AlBN2 in R3m, (11-20) surface, 14.2 Å film
functional: PBEsol
remark: doubtful: the cells may differ in a second way, such as a distortion that only some of them made, so their differences needn't come from the stated change
E<sub>vac</sub> − E<sub>CBM</sub>: 2.48 eV